{"formula": "tBuNH2 adsorbed on α-cristobalite SiO2(101) with 4.9 single silanols per nm²", "case": "coverage 0.61 per nm², intact", "xc": "r2SCAN+rVV10", "shortest hydrogen bond donated by surface O-H groups, H···N distance [Å]": 1.53, "largest change in C–N bond distance upon adsorption [Å]": 0.016}
{"formula": "SiH3(NEt2) adsorbed on hydroxylated α-Al2O3(0001), with 15.3 bridging OH per nm²", "case": "associative (non-dissociative) adsorption at 0.73 nm⁻²", "xc": "r2SCAN+rVV10", "shortest hydrogen bond donated by surface O-H groups, H···N distance [Å]": 1.98, "largest change in Si–N bond distance upon adsorption [Å]": 0.021, "largest change in C–N bond distance upon adsorption [Å]": 0.013}
{"formula": "H2O adsorbed on Si(100)-(2×1), with one F on each dimer atom", "case": "coverage 0.85 per nm², intact", "xc": "r2SCAN+rVV10", "min. d(H···F), H-bond with the adsorbed molecule's O-H as the donor [Å]": 2.10, "largest change in O–H bond distance upon adsorption [Å]": 0.005}
{"formula": "HF adsorbed on TiN(111) with a full monolayer of O at the next N lattice sites and 1/3 ML H bonded to the O", "case": "associative (non-dissociative) adsorption at 1.08 nm⁻²", "xc": "r2SCAN+rVV10", "remark": "an idealized termination", "min. d(H···O), H-bond with the adsorbed molecule's F-H as the donor [Å]": 1.54, "largest change in F–H bond distance upon adsorption [Å]": 0.050}
{"formula": "H2O on an AlN(0001) slab with NH2 on three out of four top Al atoms and NH3 on the others", "case": "associative (non-dissociative) adsorption at 1.00 nm⁻²", "xc": "r2SCAN+rVV10", "remark": "the slab has an unscreened polarization field", "min. d(H···N), H-bond with the adsorbed molecule's O-H as the donor [Å]": 1.91, "largest change in O–H bond distance upon adsorption [Å]": 0.022}
{"formula": "iPrOH adsorbed on Si0.5Ge0.5(100)-(2×1), with one Cl on each dimer atom", "case": "associative (non-dissociative) adsorption at 0.82 nm⁻²", "xc": "r2SCAN+rVV10", "remark": "one random arrangement of the alloy", "min. d(H···Cl), H-bond with the adsorbed molecule's O-H as the donor [Å]": 2.26, "largest change in C–O bond distance upon adsorption [Å]": 0.012}
{"formula": "butanal adsorbed on β-Si3N4(0001) with 6.0 F and 6.0 NH per nm²", "case": "associative (non-dissociative) adsorption at 0.67 nm⁻²", "xc": "r2SCAN+rVV10", "shortest hydrogen bond donated by surface N-H groups, H···O distance [Å]": 2.09}
{"formula": "MeCHO adsorbed on 4H-SiC(0001), with one OH on each top Si atom", "case": "coverage 1.02 per nm², intact", "xc": "r2SCAN+rVV10", "remark": "an idealized termination", "shortest O-H···O hydrogen bond length, from surface H to acceptor O [Å]": 1.75, "largest change in C–O bond distance upon adsorption [Å]": 0.011, "largest change in C–H bond distance upon adsorption [Å]": -0.009, "largest change in C–C bond distance upon adsorption [Å]": -0.007}
{"formula": "pyridine adsorbed on hydroxylated rutile SnO2(110), with 4.7 terminal OH and 4.7 bridging OH per nm²", "case": "associative (non-dissociative) adsorption at 0.78 nm⁻²", "xc": "r2SCAN+rVV10", "shortest hydrogen bond donated by surface O-H groups, H···N distance [Å]": 1.73}
{"formula": "RuO4/hydroxylated anatase TiO2(001), terminal OH density 4.7 nm⁻²", "case": "associative (non-dissociative) adsorption at 0.78 nm⁻²", "xc": "r2SCAN+rVV10", "remark": "the real surface's reconstruction is left out", "shortest O-H···O hydrogen bond length, from surface H to acceptor O [Å]": 1.98, "largest change in Ru–O bond distance upon adsorption [Å]": 0.009}